Relaxed structures from a DFT study of interstitial O near the interface of orthorhombic Hf0.5Zr0.5O2(100) on amorphous SiO2

They can include metastable forms and reference structures, such as a clean host or a free molecule. Learned potentials proposed many of the starting structures, and made any amorphous part.

A periodic cell (Hf25O175Si37Zr25, charge +1, net moment 3 μB), relaxed in r2SCAN:
262
Lattice="11.3069 0 0 0.0483 11.343 0 0 0 25.8547" pbc="T T T"
O 11.175 10.268 0.035
O 2.824 5.995 0.055
O 6.735 1.084 0.161
O 4.715 7.778 0.231
O 9.305 1.899 0.289
O 0.337 6.772 0.279
O 7.163 8.82 0.272
O 2.441 10.858 0.329
O 4.861 4.175 0.413
Zr 9.095 4.135 0.949
Zr 2.426 1.855 0.97
Hf 1.055 4.962 0.959
Zr 11.316 8.594 1.182
Zr 4.612 5.927 1.254
Zr 6.864 10.73 1.281
Hf 10.476 0.62 1.434
Hf 5.899 2.818 1.355
Hf 8.222 7.419 1.39
Hf 3.642 9.536 1.355
O 1.95 8.441 1.743
O 8.812 10.74 1.716
O 4.263 1.594 1.79
O 10.905 3.698 1.837
O 6.553 6.245 1.829
O 7.687 3.344 2.426
O 2.02 3.43 2.447
O 0.958 1.094 2.468
O 9.921 7.942 2.547
O 5.371 10.135 2.48
O 3.196 5.611 2.607
O 8.871 5.641 2.577
O 6.508 1.06 2.74
O 4.181 7.961 2.742
O 11.057 10.243 2.678
O 0.697 6.168 2.902
O 5.293 4.027 3.019
O 7.505 8.685 2.979
O 3.042 10.734 3.016
O 9.798 1.623 3.106
Zr 0.265 2.872 3.636
Zr 2.423 7.336 3.632
Zr 4.677 0.582 3.691
Zr 7.054 5.135 3.653
Zr 9.286 9.711 3.727
Hf 7.974 1.843 4.026
Hf 3.436 4.106 4.008
Hf 10.3 6.326 4.013
Hf 5.694 8.602 4.026
Hf 1.251 10.916 4.003
O 3.497 2.016 4.449
O 10.338 4.264 4.504
O 5.843 6.548 4.481
O 1.262 8.816 4.452
O 8.098 11.121 4.517
O 0.511 1.307 5.04
O 7.305 3.584 5.062
O 2.77 5.837 5.095
O 9.584 8.114 5.054
O 5.074 10.367 5.059
O 1.689 3.579 5.232
O 8.486 5.851 5.222
O 6.174 1.323 5.316
O 3.969 8.099 5.304
O 10.746 10.404 5.267
O 4.684 4.269 5.713
O 0.212 6.547 5.692
O 6.986 8.838 5.698
O 2.49 11.102 5.704
O 9.174 2.034 5.759
Zr 2.318 1.829 6.307
Zr 9.113 4.107 6.315
Zr 4.587 6.362 6.312
Zr 0.089 8.649 6.282
Zr 6.869 10.923 6.314
Hf 10.375 0.654 6.631
Hf 8.142 7.441 6.613
Hf 3.665 9.703 6.636
Hf 5.863 2.912 6.678
Hf 1.37 5.155 6.664
O 6.446 6.249 7.112
O 1.936 8.579 7.12
O 4.154 1.751 7.182
O 10.963 3.995 7.16
O 8.698 10.846 7.169
O 0.841 1.146 7.604
O 9.916 7.97 7.643
O 7.635 3.456 7.728
O 3.148 5.679 7.691
O 5.428 10.251 7.678
O 11.048 10.238 7.833
O 2.005 3.412 7.942
O 8.795 5.711 7.853
O 4.286 8.003 7.886
O 6.547 1.181 7.972
O 0.759 6.283 8.34
O 7.532 8.571 8.339
O 9.778 1.772 8.422
O 5.243 3.975 8.421
O 3.077 10.839 8.38
Zr 6.956 5.243 8.937
Zr 2.515 7.453 8.901
Zr 9.23 9.757 8.907
Zr 4.767 0.661 8.985
Zr 0.191 2.909 8.971
Hf 10.225 6.444 9.201
Hf 1.23 10.845 9.159
Hf 5.715 8.725 9.312
Hf 7.947 1.95 9.368
Hf 3.432 4.058 9.371
O 1.212 8.787 9.649
O 5.704 6.628 9.689
O 10.317 4.378 9.827
O 3.54 1.989 9.994
O 8.29 11.296 9.967
O 0.642 1.236 10.115
O 9.62 8.179 10.245
O 2.734 5.846 10.267
O 5.158 10.484 10.276
O 7.311 3.725 10.423
O 8.423 6.002 10.417
O 10.724 10.406 10.377
O 6.198 1.477 10.636
O 1.613 3.566 10.641
O 3.904 8.227 10.554
O 11.325 6.57 11.029
O 7.038 8.974 10.951
O 4.672 4.319 11.058
O 2.26 10.852 11.129
O 9.177 2.227 11.151
Zr 2.192 1.567 11.534
Zr 9.05 4.305 11.518
Zr 4.462 6.429 11.469
Zr 0.156 8.694 11.47
Hf 10.014 0.434 11.688
Zr 6.757 10.981 11.704
Hf 1.24 5.288 11.876
Hf 8.255 7.587 11.859
Hf 5.91 3.064 12.13
O 6.398 6.415 12.165
O 1.855 8.245 12.293
Hf 3.376 9.537 12.328
O 10.876 4.011 12.53
O 0.287 1.499 12.616
O 8.484 11.132 12.606
O 3.021 5.82 12.855
O 9.909 8.212 12.901
O 3.489 0.982 12.975
O 8.788 5.835 13.017
O 10.997 10.356 12.966
O 5.198 10.398 13.114
O 6.098 1.286 13.154
O 7.453 3.838 13.239
O 4.625 7.779 13.194
O 1.9 3.287 13.289
Si 0.285 2.885 13.428
O 7.306 8.325 13.544
O 4.534 3.429 13.586
Si 6.118 7.279 13.584
Si 4.812 0.512 13.807
O 0.81 5.871 13.796
Si 10.359 9.304 14.045
Si 7.811 5.181 14.165
O 2.722 9.881 14.186
Si 2.291 6.133 14.347
Si 3.168 3.515 14.406
O 6.488 6.056 14.627
O 0.333 8.727 14.829
O 11.018 2.662 14.87
O 2.896 4.891 15.199
O 2.567 7.453 15.206
Si 1.902 8.936 15.194
O 9.23 9.626 15.154
O 4.769 0.668 15.431
O 2.865 2.345 15.488
O 8.678 4.979 15.506
O 0.379 0.265 15.992
Si 11.062 1.733 16.193
Si 4.105 1.828 16.385
O 9.523 7.354 16.423
O 5.067 3.145 16.54
O 9.514 1.542 16.61
Si 9.235 8.942 16.645
Si 9.415 5.772 16.725
O 1.822 9.539 16.714
O 10.809 5 17.024
Si 0.578 10.47 17.165
O 0.558 2.603 17.291
O 7.51 3.07 17.331
O 7.804 9.153 17.43
O 10.483 9.665 17.409
Si 6.049 3.579 17.751
O 3.674 1.406 17.896
Si 8.71 2.158 17.866
Si 11.105 3.795 18.08
O 6.107 5.16 18.128
O 8.656 5.596 18.129
O 0.898 11.268 18.54
O 8.082 0.937 18.702
O 9.76 3.091 18.693
Si 7.084 8.924 18.891
Si 7.335 5.811 18.999
O 5.564 2.766 19.064
O 5.468 9.095 19.174
O 0.741 4.32 19.252
O 7.269 7.381 19.299
Si 4.258 1.863 19.358
O 1.314 6.909 19.672
O 9.828 7.746 19.653
O 7.799 9.947 19.922
Si 8.451 0.054 19.997
Si 0.323 10.933 20.011
O 10.075 11.233 20.107
O 4.715 0.549 20.155
O 0.555 9.361 20.226
Si 1.146 5.426 20.317
O 3.303 2.675 20.408
O 7.464 5.057 20.416
O 3.098 8.742 20.438
Si 1.582 8.204 20.616
Si 4.709 8.822 20.6
O 2.565 5.084 20.989
O 0.993 0.474 21.141
O 5.056 4.429 21.218
O 7.976 0.876 21.282
O 5.219 7.465 21.333
Si 3.56 3.918 21.449
O 0.05 5.503 21.518
Si 4.694 0.173 21.732
Si 6.576 4.632 21.691
O 5.085 9.949 21.708
O 1.171 7.793 22.146
O 7.19 3.264 22.263
O 3.263 0.409 22.392
Si 7.232 1.669 22.436
Si 1.693 0.66 22.565
O 5.743 1.062 22.581
O 6.529 5.798 22.831
Si 0.393 6.483 22.758
Si 5.46 7.015 22.865
O 3.412 3.645 23.052
O 1.401 2.133 23.176
O 4.053 6.56 23.535
O 1.537 5.831 23.71
O 10.394 6.735 23.663
O 1.217 10.918 23.668
O 8.098 1.423 23.789
O 6.029 8.229 23.796
Si 2.521 2.842 24.148
Si 2.723 6.652 24.438
O 2.306 8.227 24.794
O 3.32 1.728 24.991
Si 7.929 1.923 25.286
Si 10.176 6.446 25.259
Si 5.757 8.726 25.293
Si 1.123 11.096 25.255
O 1.88 3.573 25.514
O 10.665 4.791 25.528
O 7.423 3.423 25.644
O 5.162 10.181 25.718
O 0.602 1.223 25.796
O 8.628 5.913 25.812
O 9.681 8.001 25.849

A periodic cell (Hf25O175Si37Zr25, charge -1, net moment 1 μB), relaxed in r2SCAN:
262
Lattice="11.3069 0 0 0.0483 11.343 0 0 0 25.8547" pbc="T T T"
O 9.687 7.997 0.022
O 11.189 10.276 0.045
O 6.729 1.074 0.159
O 2.876 6.012 0.169
O 4.949 7.655 0.245
O 9.301 1.881 0.282
O 0.344 6.784 0.329
O 7.266 8.841 0.267
O 4.873 4.116 0.412
O 2.447 10.921 0.379
Hf 1.095 4.975 0.949
Zr 2.423 1.846 0.962
Zr 9.114 4.125 0.951
Hf 3.559 9.299 1.063
Zr 11.296 8.611 1.203
Zr 4.645 5.841 1.305
Zr 6.833 10.7 1.274
Hf 10.463 0.615 1.443
Hf 5.913 2.78 1.367
Hf 8.233 7.4 1.411
O 8.798 10.739 1.744
O 4.255 1.593 1.786
O 10.919 3.683 1.828
O 6.6 6.19 1.859
O 1.865 8.447 1.887
O 7.692 3.322 2.435
O 2.029 3.416 2.447
O 5.325 10.087 2.41
O 0.938 1.09 2.471
O 8.902 5.61 2.588
O 9.916 7.928 2.573
O 6.488 1.026 2.748
O 3.212 5.588 2.677
O 4.162 7.92 2.667
O 11.036 10.24 2.698
O 0.705 6.124 2.944
O 5.291 4.027 3.013
O 7.488 8.668 2.979
O 3.013 10.726 3.04
O 9.786 1.621 3.115
Zr 4.602 0.512 3.632
Zr 0.265 2.855 3.628
Zr 2.426 7.333 3.634
Zr 7.063 5.118 3.662
Zr 9.271 9.698 3.737
Hf 7.95 1.817 4.03
Hf 3.431 4.082 4.035
Hf 10.311 6.302 4.026
Hf 5.651 8.593 3.973
Hf 1.259 10.887 3.996
O 3.492 1.988 4.462
O 10.331 4.239 4.518
O 5.819 6.531 4.47
O 1.24 8.794 4.506
O 8.089 11.101 4.528
O 0.507 1.286 5.045
O 5.064 10.339 5.042
O 7.296 3.558 5.069
O 2.753 5.818 5.139
O 9.572 8.094 5.07
O 1.68 3.559 5.241
O 8.473 5.831 5.226
O 6.181 1.297 5.339
O 3.942 8.085 5.272
O 10.717 10.385 5.288
O 4.684 4.252 5.726
O 0.185 6.521 5.73
O 6.962 8.81 5.681
O 2.473 11.081 5.729
O 9.167 2.013 5.767
Zr 2.306 1.804 6.306
Zr 9.11 4.084 6.316
Zr 4.574 6.35 6.304
Zr 0.073 8.635 6.294
Zr 6.855 10.893 6.305
Hf 10.367 0.634 6.634
Hf 8.126 7.428 6.606
Hf 3.651 9.682 6.632
Hf 5.861 2.878 6.678
Hf 1.367 5.137 6.677
O 6.435 6.227 7.11
O 1.925 8.558 7.142
O 4.139 1.73 7.191
O 10.955 3.967 7.169
O 8.684 10.827 7.175
O 0.83 1.129 7.621
O 7.629 3.431 7.728
O 3.148 5.658 7.714
O 9.896 7.954 7.659
O 5.406 10.235 7.673
O 1.996 3.393 7.947
O 8.787 5.691 7.852
O 4.277 7.981 7.874
O 11.033 10.223 7.858
O 6.53 1.162 7.985
O 7.516 8.559 8.331
O 9.767 1.747 8.433
O 5.238 3.95 8.429
O 0.753 6.264 8.36
O 3.058 10.81 8.394
Zr 6.95 5.219 8.931
Zr 2.498 7.447 8.912
Zr 9.212 9.744 8.92
Zr 4.75 0.643 8.986
Zr 0.18 2.888 8.977
Hf 10.211 6.434 9.208
Hf 1.215 10.826 9.184
Hf 5.706 8.705 9.307
Hf 7.939 1.919 9.373
Hf 3.423 4.051 9.365
O 5.697 6.607 9.686
O 1.192 8.774 9.676
O 10.303 4.359 9.82
O 3.524 1.973 9.995
O 8.243 11.264 9.953
O 0.624 1.221 10.144
O 2.725 5.835 10.277
O 9.606 8.168 10.26
O 5.142 10.46 10.271
O 7.304 3.697 10.415
O 8.411 5.982 10.413
O 10.704 10.399 10.414
O 3.896 8.205 10.548
O 6.177 1.455 10.643
O 1.603 3.559 10.636
O 7.024 8.949 10.944
O 11.3 6.554 11.043
O 4.658 4.301 11.058
O 2.254 10.846 11.148
O 9.175 2.197 11.16
Zr 2.184 1.57 11.541
Zr 9.043 4.28 11.513
Zr 4.463 6.409 11.471
Zr 0.12 8.683 11.522
Zr 6.744 10.956 11.702
Hf 10.032 0.417 11.751
Hf 1.242 5.29 11.879
Hf 8.25 7.565 11.873
Hf 5.899 3.04 12.125
O 6.392 6.386 12.167
O 1.846 8.216 12.283
Hf 3.365 9.508 12.318
O 10.883 4.004 12.51
O 8.459 11.135 12.603
O 0.29 1.497 12.674
O 3.023 5.821 12.862
O 9.886 8.186 12.927
O 3.491 1.01 12.97
O 8.783 5.803 13.008
O 10.942 10.32 13.023
O 5.171 10.39 13.1
O 6.09 1.27 13.163
O 7.45 3.808 13.206
O 4.628 7.757 13.195
O 1.917 3.305 13.271
Si 0.301 2.911 13.442
O 7.286 8.316 13.525
O 4.55 3.443 13.594
Si 6.119 7.251 13.591
Si 4.797 0.501 13.804
O 0.815 5.866 13.8
Si 10.304 9.254 14.138
Si 7.816 5.133 14.159
O 2.712 9.873 14.159
Si 3.178 3.527 14.404
Si 2.292 6.144 14.355
O 6.503 6.025 14.623
O 0.349 8.681 14.814
O 11.071 2.787 14.905
O 2.902 4.899 15.202
O 2.579 7.465 15.213
Si 1.894 8.947 15.195
O 9.234 9.568 15.264
O 4.735 0.645 15.425
O 2.858 2.354 15.474
O 8.683 4.829 15.469
O 0.526 0.43 15.972
O 9.348 7.278 16.107
Si 11.131 1.849 16.225
Si 4.082 1.81 16.379
O 5.055 3.114 16.534
O 9.582 1.61 16.62
Si 9.364 5.771 16.642
O 1.838 9.616 16.683
Si 9.269 8.818 16.859
O 10.778 5.064 17.035
Si 0.626 10.605 17.131
O 0.582 2.727 17.347
O 7.495 3.048 17.315
O 7.662 9.188 17.343
O 10.5 9.92 17.305
Si 6.036 3.544 17.75
O 3.644 1.385 17.884
Si 8.727 2.183 17.862
O 8.561 5.602 18.024
Si 11.07 3.893 18.123
O 6.045 5.117 18.135
O 9.711 8.115 18.373
O 0.91 0.061 18.515
O 8.103 0.961 18.693
O 9.732 3.15 18.706
Si 7.078 8.932 18.841
O 5.555 2.704 19.048
Si 7.29 5.824 18.951
O 5.462 9.136 19.208
Si 4.233 1.829 19.35
O 0.652 4.416 19.338
O 7.165 7.374 19.26
O 1.376 6.952 19.722
O 7.805 9.953 19.885
Si 8.47 0.043 19.965
Si 0.35 10.991 19.954
O 0.597 9.421 20.072
O 10.102 11.285 20.077
O 4.668 0.515 20.154
O 3.286 2.659 20.395
O 7.464 5.066 20.372
Si 1.182 5.491 20.38
O 3.113 8.817 20.485
Si 1.585 8.297 20.598
Si 4.728 8.845 20.63
O 2.627 5.091 20.955
O 1.007 0.471 21.145
O 5.088 4.349 21.199
O 7.993 0.843 21.275
Si 3.576 3.9 21.432
O 5.192 7.469 21.366
Si 4.698 0.176 21.741
Si 6.601 4.619 21.653
O 0.188 5.585 21.662
O 5.127 9.962 21.753
O 1.082 7.999 22.123
O 7.266 3.267 22.22
O 3.275 0.416 22.416
Si 7.256 1.671 22.405
O 5.744 1.117 22.539
Si 1.701 0.659 22.569
O 6.516 5.764 22.807
Si 0.463 6.672 22.833
Si 5.482 7.013 22.889
O 3.399 3.664 23.037
O 1.406 2.137 23.172
O 4.114 6.662 23.673
O 10.412 6.803 23.699
O 1.222 10.931 23.682
O 8.088 1.417 23.782
O 6.196 8.194 23.767
O 1.621 6.229 23.861
Si 2.526 2.854 24.139
Si 2.841 6.944 24.666
O 3.322 1.74 24.984
O 2.678 8.475 25.166
Si 7.924 1.913 25.281
Si 10.197 6.454 25.279
Si 5.888 8.672 25.259
Si 1.139 11.107 25.268
O 1.88 3.592 25.492
O 10.69 4.803 25.526
O 7.436 3.415 25.65
O 5.216 10.102 25.633
O 0.593 1.232 25.797
O 8.646 5.906 25.822

A periodic cell (Hf25O175Si37Zr25), relaxed in r2SCAN:
262
Lattice="11.3069 0 0 0.0483 11.343 0 0 0 25.8547" pbc="T T T"
O 9.695 8.016 0.005
O 11.207 10.291 0.036
O 6.737 1.085 0.169
O 2.883 6.037 0.187
O 4.954 7.674 0.237
O 9.316 1.901 0.294
O 0.349 6.801 0.32
O 7.272 8.858 0.254
O 4.88 4.134 0.414
O 2.469 10.951 0.382
Zr 9.12 4.145 0.945
Hf 1.094 4.993 0.944
Zr 2.434 1.876 0.954
Hf 3.567 9.323 1.074
Zr 11.306 8.625 1.193
Zr 4.655 5.861 1.307
Zr 6.843 10.708 1.28
Hf 10.478 0.628 1.44
Hf 5.915 2.794 1.368
Hf 8.24 7.417 1.398
O 8.811 10.754 1.74
O 4.259 1.607 1.785
O 10.925 3.701 1.822
O 6.61 6.208 1.858
O 1.871 8.463 1.887
O 7.7 3.333 2.434
O 2.036 3.433 2.439
O 5.329 10.097 2.409
O 0.95 1.105 2.466
O 8.91 5.623 2.578
O 9.922 7.941 2.56
O 6.492 1.035 2.749
O 3.228 5.6 2.683
O 4.171 7.929 2.662
O 11.048 10.251 2.689
O 0.713 6.137 2.937
O 5.301 4.036 3.015
O 7.493 8.69 2.966
O 3.021 10.728 3.033
O 9.797 1.631 3.114
Zr 4.607 0.52 3.627
Zr 0.271 2.866 3.62
Zr 2.433 7.341 3.626
Zr 7.073 5.126 3.654
Zr 9.28 9.71 3.726
Hf 7.958 1.826 4.023
Hf 3.437 4.09 4.029
Hf 10.317 6.311 4.016
Hf 5.66 8.6 3.965
Hf 1.266 10.896 3.987
O 3.495 1.995 4.457
O 10.335 4.249 4.513
O 5.827 6.538 4.468
O 1.246 8.803 4.502
O 8.097 11.11 4.525
O 0.513 1.294 5.037
O 5.071 10.345 5.035
O 7.301 3.566 5.068
O 2.757 5.824 5.137
O 9.578 8.101 5.059
O 1.683 3.566 5.234
O 8.477 5.839 5.218
O 6.186 1.304 5.337
O 3.947 8.09 5.263
O 10.72 10.393 5.276
O 4.689 4.257 5.725
O 0.188 6.526 5.725
O 6.969 8.816 5.676
O 2.479 11.087 5.722
O 9.17 2.022 5.764
Zr 2.311 1.81 6.294
Zr 9.113 4.091 6.304
Zr 4.58 6.354 6.291
Zr 0.08 8.638 6.277
Zr 6.859 10.898 6.294
Hf 10.37 0.64 6.617
Hf 8.13 7.431 6.594
Hf 3.656 9.684 6.617
Hf 5.865 2.883 6.67
Hf 1.371 5.139 6.666
O 6.439 6.232 7.109
O 1.932 8.558 7.134
O 4.146 1.734 7.186
O 10.958 3.97 7.164
O 8.685 10.835 7.175
O 0.83 1.131 7.607
O 7.631 3.436 7.73
O 3.154 5.659 7.709
O 9.898 7.957 7.652
O 5.41 10.236 7.662
O 8.789 5.692 7.844
O 11.038 10.22 7.834
O 2.003 3.393 7.94
O 4.284 7.982 7.866
O 6.535 1.161 7.989
O 7.519 8.563 8.331
O 9.767 1.751 8.432
O 5.242 3.95 8.431
O 0.756 6.259 8.356
O 3.066 10.814 8.382
Zr 6.949 5.223 8.923
Zr 2.507 7.436 8.892
Zr 9.221 9.744 8.896
Zr 4.75 0.642 8.971
Zr 0.181 2.89 8.958
Hf 10.211 6.432 9.191
Hf 1.218 10.823 9.152
Hf 5.706 8.704 9.291
Hf 7.936 1.933 9.364
Hf 3.428 4.044 9.358
O 5.691 6.606 9.685
O 1.194 8.762 9.653
O 10.299 4.358 9.819
O 3.524 1.969 9.988
O 8.278 11.277 9.976
O 0.625 1.214 10.118
O 2.729 5.826 10.274
O 9.606 8.166 10.252
O 5.154 10.46 10.255
O 7.302 3.707 10.426
O 8.409 5.99 10.405
O 10.711 10.388 10.38
O 3.892 8.202 10.545
O 1.593 3.553 10.625
O 6.187 1.458 10.653
O 7.023 8.948 10.946
O 11.295 6.547 11.036
O 4.667 4.289 11.069
O 2.24 10.825 11.118
O 9.162 2.207 11.161
Zr 2.172 1.556 11.513
Zr 9.045 4.288 11.502
Zr 4.462 6.398 11.464
Zr 0.133 8.673 11.47
Hf 10.001 0.416 11.691
Zr 6.753 10.956 11.685
Hf 1.238 5.277 11.862
Hf 8.246 7.571 11.853
Hf 5.91 3.032 12.139
O 6.399 6.393 12.161
O 1.836 8.197 12.277
Hf 3.354 9.497 12.279
O 10.869 3.998 12.519
O 0.265 1.484 12.632
O 8.473 11.107 12.61
O 3.471 0.954 12.939
O 3.022 5.787 12.858
O 9.888 8.204 12.925
O 8.783 5.818 12.997
O 10.987 10.34 12.978
O 5.173 10.348 13.056
O 6.074 1.242 13.175
O 1.909 3.272 13.241
O 4.616 7.74 13.188
O 7.455 3.814 13.258
Si 0.293 2.884 13.414
O 7.294 8.306 13.547
O 4.532 3.391 13.591
Si 6.111 7.255 13.579
Si 4.775 0.444 13.767
O 0.806 5.836 13.794
Si 10.347 9.296 14.063
O 2.712 9.837 14.144
Si 7.817 5.172 14.157
Si 2.288 6.088 14.345
Si 3.156 3.469 14.388
O 6.486 6.033 14.622
O 0.325 8.716 14.844
O 11.113 2.724 14.897
O 2.88 4.836 15.198
O 2.558 7.413 15.2
Si 1.907 8.903 15.17
O 9.242 9.651 15.199
O 4.652 0.501 15.392
O 2.796 2.272 15.43
O 8.717 5.04 15.49
O 0.538 0.333 16.008
Si 11.189 1.787 16.21
Si 3.996 1.669 16.328
O 5.029 2.923 16.437
O 9.515 7.428 16.521
O 9.641 1.511 16.584
Si 9.393 5.835 16.74
Si 9.286 9.028 16.718
O 1.883 9.527 16.684
O 7.511 2.923 17.137
O 10.803 5.103 17.072
Si 0.693 10.51 17.159
O 0.597 2.701 17.337
O 10.577 9.742 17.416
Si 6.031 3.293 17.632
O 7.929 9.289 17.622
O 3.561 1.298 17.848
Si 8.763 2.151 17.766
O 6.018 4.846 18.035
Si 11.094 3.88 18.105
O 8.546 5.608 18.083
O 1.068 11.303 18.52
O 9.714 3.164 18.61
O 8.158 0.974 18.664
O 5.593 2.462 18.947
Si 7.184 5.563 18.893
O 6.555 7.063 18.979
Si 7.226 9.175 19.108
Si 4.184 1.741 19.303
O 0.64 4.39 19.348
O 5.606 9.305 19.326
O 1.335 6.955 19.694
O 7.625 7.724 19.795
O 10.202 0.123 20.047
Si 8.625 0.286 20.036
Si 0.457 10.992 19.982
O 0.535 9.401 20.135
O 7.921 10.217 20.125
O 4.528 0.436 20.159
O 3.3 2.675 20.309
O 7.456 4.96 20.357
Si 1.193 5.486 20.367
O 3.11 8.848 20.36
Si 1.598 8.291 20.581
Si 4.713 8.902 20.646
O 2.662 5.106 20.886
O 1.19 0.428 21.14
O 5.109 4.306 21.159
O 8.25 1.242 21.252
Si 3.582 3.895 21.379
O 5.126 7.509 21.359
Si 6.584 4.642 21.685
O 0.225 5.577 21.665
Si 4.705 0.2 21.755
O 5.034 9.969 21.832
O 1.176 7.966 22.119
O 5.882 1.095 22.387
Si 7.338 1.776 22.435
O 7.236 3.373 22.417
O 3.364 0.565 22.527
Si 1.769 0.689 22.608
O 6.5 5.844 22.757
Si 0.503 6.662 22.841
Si 5.454 7.074 22.881
O 3.382 3.673 22.982
O 1.392 2.158 23.178
O 4.11 6.687 23.679
O 10.442 6.823 23.683
O 1.276 10.939 23.685
O 8.11 1.405 23.809
O 6.181 8.246 23.753
O 1.639 6.215 23.883
Si 2.525 2.892 24.127
Si 2.845 6.965 24.685
O 3.338 1.796 24.98
O 2.67 8.498 25.17
Si 7.936 1.921 25.303
Si 10.203 6.474 25.266
Si 5.888 8.7 25.257
Si 1.162 11.122 25.273
O 1.879 3.629 25.474
O 10.691 4.822 25.517
O 5.219 10.127 25.64
O 7.443 3.425 25.652
O 0.609 1.249 25.789
O 8.65 5.926 25.807
